Calculated properties

| compound | space group | system | functional | density of states within about 0.4 eV of the Fermi energy [states/eV per atom] |
|---|---|---|---|---|
| Ta$_{3}$AsP$_{2}$ | P$\bar{6}$m2 | bismuth atom occupying a phosphorus lattice site (Bi$_\text{P}$), 1 out of 8 | DFT (PBEsol) | 0.213 |
| Ti$_{4}$Ni$_{2}$P$_{3}$ | Amm2 | tantalum atom occupying a titanium lattice site (Ta$_\text{Ti}$) (site 1 of 3), 1 out of 16 | DFT (r2SCAN) | 0.531 |